Computed values

[r2SCAN meta-GGA] trigonal aluminum tungsten rhenium oxide AlWReO8 in P3m1, #156: net spin moment = 0.00 μB/atom
[r²SCAN+rVV10] tetragonal thorium antimonide ThSb2 in P4/nmm, #129: calculated density = 8.94 g cm⁻³, signed distance to the hull of all other phases (positive above) = -65 meV per atom, E_coh = 4.94 eV/atom, total DOS at the Fermi energy = 0.34 per eV per atom
[r2SCAN meta-GGA] rhombohedral praseodymium rhodium germanide PrRh3Ge7 in R-3c, #167, H_i (remark: 4f moments left out): interstitial hydrogen binding energy = -0.92 eV, lattice volume expansion due to a single hydrogen interstitial = 5.8 Å^3, change in total magnetic moment of the cell on adding one H atom = 0.00 μ_B
[r²SCAN+rVV10] monoclinic AuPo in C2/m, #12: calculated bandgap energy = 0.00 eV